electron-induced heterolytic cleavage SF2Br → SF2⁺ + Br⁻ in the gas phase by CCSD(T)//ωB97X-D3(BJ) (remark: not checked against measurements) -> Eth (thermochemical, 0 K) 7.18 eV
hydroxylated hexagonal La2O3(0001) surface with 10.0 OH/nm², reaction O-H* + O-Hf(NEtMe)3* → (O)2Hf(NEtMe)2* + HNEtMe (later ligand exchange; following O-H* + Hf(NEtMe)4 → O-Hf(NEtMe)3* + HNEtMe; the grafted Hf is bonded to one O and one OH of the surface), 1.20 nm² cell by RPBE//r²SCAN+rVV10 (remark: not checked against measurements) -> net reaction energy to the desorbed, separated products -0.90 eV, reaction energy to the separated products at the best site found -0.83 eV, reaction energy, final state = products on the surface before desorption -0.35 eV, product desorption energy -0.54 eV
N on O's site in amorphous In-Zn oxide (In:Zn = 2:1), at an O site originally bonded to Zn at 1.94 Å, Zn at 2.03 Å, In at 2.19 Å, In at 2.20 Å by HSE06 (relaxed in HSE06) (remark: a learned potential made the glass; not checked against measurements, and a related check on crystals missed; the RPA puts such levels lower in energy; one site in one model; the glass itself moved as HSE06 relaxed it) -> (+/-) level's depth below the conduction band minimum 0.51 eV
one N atom replacing one O atom in amorphous In-Ga-Zn oxide (In:Ga:Zn atomic ratio 1:1:4), at an O site originally bonded to Ga at 1.83 Å, Zn at 1.98 Å, In at 2.05 Å, Fermi level at the conduction band minimum, against ½N2 and ½O2 by HSE06 (relaxed in HSE06) (remark: a learned potential made the glass; not checked against measurements, and a related check on crystals missed; one site in one model) -> defect formation energy E^f[X^q] for q = +1 5.39 eV, defect formation energy E^f[X^q] for q = 0 4.78 eV, defect formation energy E^f[X^q] for q = -1 4.30 eV